{"formula": "clean (100)-oriented TiN surface", "case": "reaction MoO2Cl2 → MoO2Cl* + Cl* at a full inhibitor layer of methanesulfonic acid (bound by MeSO3H → CH3SO3* + ½ H2; 5.6 per nm²), surface cell area 1.78 nm²", "xc": "rev-vdW-DF2//r2SCAN+rVV10", "remark": "not checked against measurements; from a constrained structure, not a true saddle; its electronic state is in doubt", "ΔETS (vs. separated reactants) [eV]": 4.69, "activation energy from the adsorbed state [eV]": 5.04, "ETS(inhibited) − ETS(uninhibited), each at its best site [eV]": 7.94}
{"formula": "Ru (0001), bare", "case": "reaction TaCl5 → TaCl4* + Cl* at a full inhibitor layer of butanethiol (bound by BuSH → C4H9S* + ½ H2; 5.7 per nm²), surface cell area 1.57 nm²", "xc": "optB88-vdW//r2SCAN+rVV10", "remark": "not checked against measurements; an unconfirmed saddle; the inhibitors move aside, over an unknown barrier", "ΔETS (vs. separated reactants) [eV]": 1.19, "activation energy from the adsorbed state [eV]": 1.99, "ETS(inhibited) − ETS(uninhibited), each at its best site [eV]": 4.41}
{"formula": "bare W(110)", "case": "reaction C9H13O3Si* + H2O → SiPh(OMe)3 + OH* at a full inhibitor layer of trimethoxy(phenyl)silane (bound by SiPh(OMe)3 → SiC9H13O3* + ½ H2; 1.3 per nm²), 1.48 nm² cell", "xc": "rev-vdW-DF2//r2SCAN+rVV10", "remark": "r2SCAN+rVV10 missed its lab check on layers' densities and losses; a higher saddle may lie on the way; crowded by its periodic images; some of the layer's molecules broke further as it was packed", "ΔETS (vs. separated reactants) [eV]": 0.05}
{"formula": "amorphous SiO2 with 4.1 OH per nm²", "case": "reaction O-H* + Ru(tmm)(CO)3 → O-Ru(CO)3(tmm·H)* (Ru(tmm)(CO)3 = tricarbonyl(trimethylenemethane)ruthenium) at a full inhibitor layer of (dimethylamino)dimethyl(octyl)silane (bound by SiMe2(nOct)(NMe2) + H* → SiC10H23* + C2H7N; 2.8 per nm²), 1.45 nm² cell", "xc": "rev-vdW-DF2//r2SCAN+rVV10", "remark": "not checked against measurements; from a constrained structure, not a true saddle; one patch of a glass that a learned potential made; the slab has a lower form", "ΔETS (vs. separated reactants) [eV]": 3.77, "activation energy from the adsorbed state [eV]": 4.46, "ETS(inhibited) − ETS(uninhibited), each at its best site [eV]": 3.53}